DFT-r2SCAN gives AgInS2 in R-3m a formation energy of -0.5 eV/atom. DFT-r2SCAN gives PbBiInSe3 in P3m1 a formation energy of -0.5 eV/atom. DFT-r2SCAN predicts that AcC2 in I4/mmm has a formation energy of -0.3 eV/atom. r2SCAN+rVV10 predicts that Sr3SnI8 in R-3m has a formation energy of -1.6 eV/atom. DFT-r2SCAN gives RbCdScTe3 in R3m a formation energy of -1.1 eV/atom. r2SCAN+rVV10 gives LiCa2CuBi4 in P-4m2 a formation energy of -0.5 eV/atom. DFT-r2SCAN predicts that La3Sb in Pm-3n has a formation energy of -0.6 eV/atom. r2SCAN+rVV10 gives BaAu2S8O28 in P-1 a formation energy of -1.3 eV/atom. r2SCAN+rVV10 gives Pd6TlTe2 in I4mm a formation energy of -0.3 eV/atom. DFT-r2SCAN gives Tl3BiAs2 in P3m1 a formation energy of 0.0 eV/atom. DFT-r2SCAN gives LiMg3Ge in P4/nmm a formation energy of -0.2 eV/atom. r2SCAN+rVV10 predicts that matlockite-type BaBrF has a formation energy of -3.5 eV/atom. DFT-r2SCAN predicts that K2RhGaH6 in Fm-3m has a formation energy of -0.2 eV/atom. DFT-PBE predicts that MgV2Al4Si in Pmm2 has a formation energy of -0.2 eV/atom. DFT-r2SCAN predicts that Sn3O(PO4)F in P3 has a formation energy of -1.8 eV/atom. DFT-r2SCAN predicts that Na9Ca3O4 in R-3m has a formation energy of -1.4 eV/atom. r2SCAN+rVV10 predicts that Ag2TeBr6 in P-31m has a formation energy of -0.4 eV/atom. DFT-r2SCAN gives K5Pd2As2 in Cmcm a formation energy of -0.4 eV/atom. DFT-HSE06 predicts that chalcopyrite AgFeSe2 in I-42d has a formation energy of -0.4 eV/atom. DFT-r2SCAN predicts that Na5SnTe in P4/mmm has a formation energy of -0.6 eV/atom. DFT-r2SCAN gives Cs5TaCu2P4 in P2_1/c a formation energy of -0.5 eV/atom. r2SCAN+rVV10 predicts that K2SeBr2Cl4 in I4/m has a formation energy of -1.2 eV/atom. DFT-r2SCAN gives YSF in P-62m a formation energy of -3.3 eV/atom. r2SCAN+rVV10 gives K2CuBr3 in Pnma a formation energy of -1.4 eV/atom.